With r²SCAN, we obtain for titanium diffusing by the vacancy mechanism in IrAl (Pm-3m, no. 221) (substitutional on the Al site, paired with V_Al) a Bader charge of Ti (at the transition state) of 1.54 e, a magnetic moment of Ti (at the transition state) of 0 μB, a relaxation volume (at the transition state) of 3.5 Å³ and a shortest Ti-Ir distance (at the transition state) of 2.31 Å.

With r²SCAN, we obtain for diffusion of Nb along the (11-21)[1-100] symmetric tilt GB in hcp Ru (remark: this method missed its lab check) an activation energy including any defect formation (along [1-100]) of 3.22 eV, an activation energy including any defect formation (along [11-2-6]) of 3.22 eV, an activation energy in the easiest direction minus the bulk's of -1.84 eV and an activation energy in the easiest direction minus the bulk's, plus the segregation energy of -2.20 eV.

With HSE06, we obtain for Fᵢ in cubic zinc telluride (most stable configuration on the diffusion path) (remark: not checked against measurements) a lowest principal value of the elastic dipole (positive if it expands the crystal) (charge -1, Fermi level at the valence band top) of 0.6 eV, a middle principal value of the elastic dipole (positive if it expands the crystal) (charge -1, Fermi level at the valence band top) of 0.6 eV and a highest principal value of the elastic dipole (positive if it expands the crystal) (charge -1, Fermi level at the valence band top) of 1.8 eV.

With HSE06 on r2SCAN geometries, we obtain for BAs (F-43m) at a substitutional Si doping level of 5.7×10²⁰ cm⁻³ (B-site dopant fraction x = 1.56%) (neutral dopants on a regular lattice, r2SCAN cell of the dopant-free crystal, SOC off) (remark: this method missed its lab check) a calculated change in the band gap (undoped host with as many electrons in jellium) of -0.019 eV, an optical effective mass (undoped host with as many electrons in jellium) of 0.323 m_e and a unscreened plasma energy (undoped host with as many electrons in jellium) of 1.56 eV.